Computed values

Task: estimate the BEEF-vdW result for a neutral chromium vacancy in K2SrCr2O8 (space group R-3m) (supercell of 26 atoms) (remark: doubtful: the cell's symmetry or starting geometry may have kept it from a lower structure).
Answer: total spin magnetic moment of the cell 6 Bohr magnetons and largest on-site spin moment 1.318 Bohr magnetons

Q: What does PBEsol give for a neutral titanium vacancy in BaAl2Ti2O8 (space group P-3) (supercell of 26 atoms)?
A: The total spin magnetic moment of the cell is 4 Bohr magnetons and the largest on-site spin moment is 0.856 Bohr magnetons.